Formula & Symmetry & System & Theory & Result & experiment \\
\hline
wurtzite HgSe & P63mc & (11-20) surface, 8.7 Å film & PBE & theoretical E$_{g}$ 0.77 eV & bulk HgSe (F-43m): band gap 0.0 eV (zero-gap material) \\
MnNiCl$_{2}$Br$_{2}$ & C2/m, monoclinic & 2D form, 2 ML & rVV10 & ⟨d$_{NN}$⟩ 2.518 Å; thickness between the outermost atoms 9.233 Å; average layer-to-layer distance 6.076 Å & - \\
ordered In$_{0.75}$Ga$_{0.25}$P & Cm, monoclinic & (0 1 0) surface, d$_{slab}$ = 8.1 Å & PBEsol & surface energy γ 0.60 J/m^2 & - \\
Ag2HgSiTe4 & I-42m & (100) surface, 15.7 Å film & r2SCAN & ⟨d$_{NN}$⟩ 2.614 Å; slab thickness between the outermost nuclei 15.98 Å; shortest nearest-neighbor distance 2.463 Å & - \\